{"compound": "tetragonal In5Ni", "space_group": "P4/mmm", "method": "WC", "density of states within about 0.2 eV of the Fermi level [states/eV per atom]": 0.545, "energy relative to the Pmma structure [meV/atom]": 47.05}
{"compound": "cubic Ni7W", "space_group": "Fm-3m", "method": "optB88-vdW", "density of states within about 0.2 eV of the Fermi level [states/eV per atom]": 1.136, "largest spin moment on one atom [μB]": 0.000}
{"compound": "monoclinic CoGaGeSc2", "space_group": "C2/m", "system": "uniaxial strain ∥ [100]: -1.5%", "method": "PBEsol", "density of states within about 0.2 eV of the Fermi level [states/eV per atom]": 0.673, "energy relative to the unstrained cell [meV/atom]": 1.681, "uniaxial stress, positive in tension [GPa]": -2.204}
{"compound": "LaHg2Cd", "space_group": "Fm-3m", "system": "on the lattice of LaHg2Tl", "method": "BLYP", "remark": "doubtful", "density of states within about 0.2 eV of the Fermi level [states/eV per atom]": 0.626, "mean Fermi velocity [10⁵ m/s]": 6.354}
{"compound": "monoclinic MoS2Se2Sn", "space_group": "C2/m", "method": "rVV10", "density of states within about 0.2 eV of the Fermi level [states/eV per atom]": 0.613}
{"compound": "Ti3VB4", "space_group": "Cm", "method": "HSE06", "density of states within about 0.2 eV of the Fermi level [states/eV per atom]": 0.301}
{"compound": "tetragonal GePt6Ta", "space_group": "P4/mmm", "method": "PBEsol", "density of states within about 0.2 eV of the Fermi level [states/eV per atom]": 0.632, "shear modulus (Hill average) [GPa]": 71.68, "Young's modulus (Hill average) [GPa]": 196.3, "elastic constant C11 [GPa]": 345.3, "elastic constant C12 [GPa]": 212.8, "elastic constant C13 [GPa]": 200.4}
{"compound": "orthorhombic SSc3", "space_group": "Cmcm", "system": "under uniaxial strain of +3% in the [010] direction, other dimensions fixed", "method": "r2SCAN-L", "density of states within about 0.2 eV of the Fermi level [states/eV per atom]": 0.921}
{"compound": "monoclinic C2Ti5W", "space_group": "Pm", "method": "rMS-RPBEl", "density of states within about 0.2 eV of the Fermi level [states/eV per atom]": 0.715}
{"compound": "tetragonal Au2Ni3Zn3", "space_group": "P-4m2", "system": "uniaxial strain ∥ [001]: -0.75%", "method": "r2SCAN", "density of states within about 0.2 eV of the Fermi level [states/eV per atom]": 0.365, "energy relative to the unstrained cell [meV/atom]": 0.161, "uniaxial stress, positive in tension [GPa]": -0.666}
{"compound": "tetragonal Fe4RhTi5", "space_group": "P4/mmm", "method": "LDA+SOC", "density of states within about 0.2 eV of the Fermi level [states/eV per atom]": 0.766, "largest spin moment on one atom [μB]": 0.284, "largest orbital moment on one atom, in size [μB]": 0.006}
{"compound": "Hf5Ag3", "space_group": "P4/mmm", "method": "N12", "density of states within about 0.2 eV of the Fermi level [states/eV per atom]": 0.662}